Calculated properties

At the ωB97M-V/SMD//B3LYP-D4 level, the first intermediate in the aqueous cleavage of the Si-Sn bond of Si(OH)3-SnH3 (a cluster model of SiGeSn) by HF2⁻ (3 further explicit waters, etchant at 1 mol/L, associative path; at this point: adduct) shows a Si-Sn Wiberg bond order (bond to the leaving group) of 0.57, an intrinsic atomic orbital charge on the central Si of 1.73 e, an intrinsic atomic orbital charge on the leaving Sn of 0.06 e and a Si-F Wiberg bond order (new bond) of 0.50.

At the transition-state theory on r²SCAN+rVV10 level, the reaction O-AlMeCl* + H2O → O-AlCl(OH)* + CH4 (co-reactant's ligand exchange; following O-H* + AlMe2Cl → O-AlMeCl* + CH4; the grafted Al is bonded to one O and two OH of the surface) on hydroxylated α-Al2O3(0001), with 15.3 bridging OH per nm² (1.37 nm² cell) (remark: this method missed its lab check on barriers) shows a log10 of the rate constant of crossing the barrier in s⁻¹ (from the adsorbed state, 300 °C) of 7.1 and a log10 of the rate constant of crossing the barrier in s⁻¹ (from the adsorbed state, 400 °C) of 7.8.

At the r²SCAN+rVV10 on rescaled rev-vdW-DF2 geometries level, W in place of one Si atom 2.7 Å below the Si-terminated hexagonal MoSi2(10-11) surface (remark: the same calculation in rev-vdW-DF2 missed its lab check on pure metals) shows a substitution energy (W taken from solid W, Si returned to solid Si) of 2.12 eV and a segregation energy (from the like site 4.5 Å deep, negative if this site is favored) of -0.53 eV.

According to ωB97M-V without VV10//ωB97X-D3(BJ), gaseous TeO2 (name: tellurium dioxide) (remark: not checked against measurements) has a mean static electronic polarizability of 6.09 Å³.

According to RPBE//rev-vdW-DF2, the reaction Ru(cymene)(chd)* → Ru(chd)* + cymene* on Ru(0001) (chd: 1,3-cyclohexadiene, cymene: p-cymene) (remark: this method puts whole depositions too far uphill) has a reaction energy (each species adsorbed separately) of -2.27 eV.

According to r2SCAN, an O atom (bonded to 1 In, 1 Ga and 1 Zn; 3.87 Å from the defect) at interstitial H (charge +1; as a hydroxyl; nearest metals Ga at 2.3 Å, Zn at 2.5 Å, In at 2.6 Å, Ga at 2.8 Å and Zn at 3.4 Å) in underdense amorphous InGaZnO4 of density 5.24 g/cm³ (remark: not checked against measurements; a learned potential made the glass; includes a lasting rearrangement of the glass; without the cell's charged background, about 0.2 eV higher per unit of positive charge; with the core hole its sign may differ) has an initial-state O 1s binding-energy shift (relative to its element's mean in the defect-free film) of -0.03 eV and an initial-state O 1s binding-energy shift (relative to the same atom without the defect) of 0.14 eV.

At the HSE06 (partly with r²SCAN force constants) + T-matrix and Boltzmann transport level, Ti at the Si position (TiSi) in 3C-SiC (No. 216) (electrically neutral) (remark: the same calculation in r2SCAN missed its lab check; may not be converged in the phonon mesh; from a small supercell, whose images affect the defect strongly) shows a threshold defect concentration (lowering the lattice thermal conductivity at 300 K by 10%) of 6.1e+18 cm⁻³ and a threshold defect concentration (lowering the lattice thermal conductivity at 300 K by 50%) of 1.3e+20 cm⁻³.

According to r2SCAN, an O atom (bonded to 3 Ga; 3.20 Å from the defect) at an O vacancy holding one H (charge +1; as H on metal; the missing O was bonded to 3 Ga; nearest metals Ga at 1.7 Å, Ga at 2.5 Å, Ga at 2.6 Å, Ga at 3.6 Å and Ga at 3.6 Å) in a-Ga2O3 (remark: such values missed their lab check; a learned potential made the glass; includes a lasting rearrangement of the glass) has a quadrupole coupling C_Q of ¹⁷O of 5.94 MHz and a field-gradient asymmetry η of 0.60.

According to transition-state theory on r²SCAN+rVV10, the reaction O-H* + HfCpCl3 → O-Hf(C5H5)Cl2* + HCl (HfCpCl3 = trichloro(cyclopentadienyl)hafnium) on amorphous Ta2O5 with 4.7 OH per nm² (1.27 nm² cell, gas at 10 Pa) (remark: not checked against measurements; one patch of a glass that a learned potential made; other bonds change too; the slab has a lower form; with estimated vibrations) has a Arrhenius activation energy of desorption of the gaseous product (250 °C) of 0.54 eV, a log10 of the prefactor of desorption of the gaseous product in s⁻¹ (250 °C) of 16.0 and a log10 of the rate constant of desorption of the gaseous product in s⁻¹ (250 °C) of 10.9.

At the transition-state theory on optB88-vdW//r²SCAN+rVV10 level, the reaction N-H* + BCl3 → N-BCl2* + HCl on amorphous Si3N4 with 4.3 NH2 and 4.3 NH per nm² (1.16 nm² cell, gas at 10 Pa) (remark: r2SCAN+rVV10 missed its lab check on sticking probabilities; includes a surface proton's move; its edge-sharing tetrahedra may be unusually reactive; one patch of a glass that a learned potential made; the slab has a lower form) shows a Arrhenius activation energy of the reaction from the adsorbed state (250 °C) of 0.47 eV and a log10 of the rate constant of the reaction from the adsorbed state in s⁻¹ (250 °C) of 7.5.

At the transition-state theory on r²SCAN-D4//PBE0-D3(BJ) level, the gas-phase reaction Sb(OEt)3 → Sb(OH)(OEt)2 + C2H4 (remark: not checked against measurements) shows a log10 of the high-pressure rate constant in s⁻¹ (200 °C) of -12.8, a log10 of the high-pressure rate constant in s⁻¹ (300 °C) of -8.2 and a log10 of the high-pressure rate constant in s⁻¹ (400 °C) of -5.0.

According to transition-state theory on rev-vdW-DF2//r²SCAN+rVV10, the reaction RuCp2 → C10H9Ru* + H* (by C-H scission, with the H going to the surface's N; RuCp2 = bis(cyclopentadienyl)ruthenium) at a full inhibitor layer of acetylacetone (enol) (bound by Hacac → C5H7O2* + ½ H2; 3.4 per nm²), less one molecule per cell, on bare TiN(100) (1.78 nm² cell, gas at 10 Pa) (remark: not checked against measurements; the product can fall back, so it assumes a further step that takes 1 s; with estimated vibrations) has a log10 of the net rate per site in s⁻¹, ignoring competing reactions (150 °C) of -31.3, a log10 of the net rate per site in s⁻¹, ignoring competing reactions (250 °C) of -27.7 and a log10 of the net rate per site in s⁻¹, ignoring competing reactions (350 °C) of -25.2.

According to ωB97M-V//PBE0-D3(BJ), the gas-phase reaction MoO2Br → MoOBr + O (remark: not checked against measurements) has a reaction enthalpy at 298 K of 588.7 kJ/mol.

According to r²SCAN+rVV10 on rescaled rev-vdW-DF2 geometries, the (110) face of rhodium with one nitrogen atom incorporated substitutionally in its first atomic layer (N does not stay on-site when relaxed) (remark: the same calculation in rev-vdW-DF2 missed its lab check on pure metals; metastable, as the impurity lies lower away from the site) has a substitution energy (N taken from gaseous NH3 minus 3/2 H2, Rh returned to solid Rh) of 1.40 eV and a segregation energy (from the like site 5.2 Å deep, negative if this site is favored) of -2.14 eV.

According to r2SCAN, V_O in a-Ga-Zn-O (Ga:Zn = 5:1) (realization no. 4 of the 174-atom cell) (remark: a learned potential made the glass; not checked against measurements) has a long-range migration barrier from the deepest site (charge +2) of 1.43 eV.

According to ωB97M-V with measured sublimation enthalpies and rev-vdW-DF2's formation energy of the solid, the reaction Ti(N(CH3)2)4(g) + 3 Al(CH3)3(g) → Al3Ti(s) + 4 CH3NCH2(g) + 5/2 C2H6(g) + 4 CH4(g) (remark: this method missed its lab check) has a reaction enthalpy at 298 K of 0.52 eV.

According to r²SCAN+rVV10, a surface Mo atom (bonded to 10 Mo, and to Si and Cl of the adsorbate; 0.1 Å above the adsorbate-free surface's top heavy atom) beside reacted SiH2Cl2 (split into SiH2 (on Mo) and 2 × Cl (on Mo)) on pristine Mo(110) (adsorbate coverage of 0.89 per nm²) (remark: other products may be lower) has a shortest bond length Mo-Mo of 2.68 Å, a longest bond length Mo-Mo of 3.27 Å, a bond length Mo-Si (to the adsorbate) of 2.52 Å and a bond length Mo-Cl (to the adsorbate) of 2.58 Å.

At the r²SCAN+rVV10//rev-vdW-DF2 level, layer of N adatoms on the Si-terminated (111) surface of CoSi2 (A = 1.12 nm²) (remark: not checked against measurements; the surface itself rearranges; at best metastable in rev-vdW-DF2; lies above a mixture of thinner and denser layers in rev-vdW-DF2; may be too high, as it was run without spin) shows a mean formation energy per adsorbate (5.4 per nm², against N2(g)) of -0.02 eV.

According to PBE0-D3(BJ)/SMD//B3LYP-D4 with 12 explicit outer waters, the reaction [Fe(NH3)(H2O)5]²⁺ + NH3 ⇌ [Fe(NH3)2(H2O)4]²⁺ + H2O in aqueous solution (remark: the same calculation in ωB97M-V/SMD missed its lab check; the method's mean absolute error on like measurements is 2.2 log units) has a log10 of the binding constant at 25 °C of 2.3.

According to ωB97M-V//ωB97X-D3(BJ), the gas-phase dissociative electron attachment e⁻ + TaCl4(OtBu) → TaCl4 + OtBu⁻ (remark: not checked against measurements) has a thermochemical threshold energy at 0 K of 2.43 eV.

According to r²SCAN-D4/SMD//B3LYP-D4, the aqueous cleavage of the Si-O bond of SiF3-OB(OH)3⁻ (a cluster model of borosilicate glass) by OH⁻ (3 further explicit waters, etchant at 1 mol/L, associative path) (remark: this method missed its lab check; continuum solvation is poor at so high a charge) has a Gibbs energy of the third intermediate relative to the separated reactants (adduct, 25 °C) of -19.8 kJ/mol, a Gibbs energy of the fourth transition state relative to the separated reactants (Si-O breaks, 25 °C) of -7.3 kJ/mol and a Gibbs energy of the product complex relative to the separated reactants (25 °C) of -47.2 kJ/mol.

At the ωB97X-D3(BJ) level, the gas-phase ligand exchange Nb(CH3)3Cl2 + AlH3 → NbH(CH3)2Cl2 + AlH2(CH3) shows an activation entropy at 298 K and 1 bar (from separated reactants, singlet path) of -165.9 J/(mol K) and a zero-point contribution to the activation enthalpy (from separated reactants, singlet path) of 17.8 kJ/mol.

According to r²SCAN+rVV10, a freestanding ZrO2 membrane with (011) faces and 8 cation layers, derived from the polar oIII polymorph (Pca2_1) (polarized along c, with Cl⁻ and H⁺ adsorbed on the positive and negative surfaces respectively, each at a coverage of 1 per 38 Å²) (remark: not checked against measurements) has a mean cation Bader charge in cation layer 1 (counted from the polarization's positive face) of 2.60 e, a mean cation Bader charge in cation layer 2 (counted from the polarization's positive face) of 2.66 e, a mean cation Bader charge in cation layer 3 (counted from the polarization's positive face) of 2.68 e, a mean cation Bader charge in cation layer 4 (counted from the polarization's positive face) of 2.67 e, a mean cation Bader charge in cation layer 5 (counted from the polarization's positive face) of 2.68 e and a mean cation Bader charge in cation layer 6 (counted from the polarization's positive face) of 2.68 e.

According to binary-encounter-Bethe (BEB) theory on Hartree-Fock orbitals with an ωB97M-V threshold, gaseous SiMe2(vinyl) (name: dimethyl(vinyl)silicon) (remark: not checked against measurements) has a total electron-impact ionization cross section at 50 eV of 13.7 Å², a total electron-impact ionization cross section at 70 eV of 14.3 Å², a total electron-impact ionization cross section at 100 eV of 13.6 Å², a total electron-impact ionization cross section at 200 eV of 10.5 Å², a total electron-impact ionization cross section at 500 eV of 6.02 Å² and a total electron-impact ionization cross section at 1000 eV of 3.62 Å².